Simulation summary

With PBEsol, we obtain for As diffusion along the Σ11 (113)[1-10] symmetric tilt grain boundary in fcc Ir (remark: the same calculation in r2SCAN missed its lab check) a migration energy of the As–vacancy pair on Ir sites along [11̄0] of 1.85 eV.